| compound | space group | functional | result |
|---|---|---|---|
| O3-NaScO2 | - | r2SCAN, of the electrons alone, at long wavelengths | n_max − n_min 0.251; optical index n 1.886 |
| rhombohedral In3CrO6 | R-3, No. 148 | r2SCAN+DMFT at 600 K with no U on the anions, paramagnetic, at long wavelengths | DMFT refractive index n in the long-wavelength limit 2.275 |
| hexagonal Ba2Mg6Si3 | P-62m, No. 189 | r²SCAN | density 2.94 g/cm³; energy relative to competing phases 49 meV/atom; cohesive energy per atom 2.85 eV atom⁻¹; electronic density of states at the Fermi level N(E_F) 0.39 per eV per atom |
| monoclinic Ca3UO6 | P2_1/c, No. 14 | HSE | calculated band-gap energy 4.07 eV |